First-principles data

diffusion of the Mo vacancy along the (112)[1-10] symmetric tilt grain boundary in C11b MoSi2; r2SCAN meta-GGA (remark: not checked against measurements); segregation energy from the same defect in bulk MoSi2 (negative if bound): -0.91 eV